Simulation summary

Q: What does transition-state theory on rev-vdW-DF2//r²SCAN+rVV10 give for the reaction Mo(cht)(CO)3 → C10H7MoO3* + H* (by C-H scission, on the surface's metal atoms; Mo(cht)(CO)3 = tricarbonyl(cycloheptatriene)molybdenum) at a full inhibitor layer of 3-hexyne (bound by hexyne → C6H9* + ½ H2; 2.8 per nm²) on TiN(100) (clean surface) (1.78 nm² supercell, gas pressure 10 Pa) (remark: not checked against measurements; a product has no bond to the surface, and might desorb; with estimated vibrations)?
A: The log10 of the reverse rate constant in s⁻¹ (250 °C) is -0.7.

Task: estimate the transition-state theory on optB88-vdW//r²SCAN+rVV10 result for the reaction O-H* + MoCl5 → O-MoCl4* + HCl on aminated monoclinic HfO2(001), with 3.8 bridging NH2 and 3.8 bridging OH per nm² (1.06 nm² cell, gas at 10 Pa) (remark: r2SCAN+rVV10 missed its lab check on sticking probabilities; the slab has a lower form; with estimated vibrations).
Answer: log10 of the reverse rate constant in s⁻¹ (250 °C) 10.2 and log10 of the reaction probability per collision (250 °C) 0.0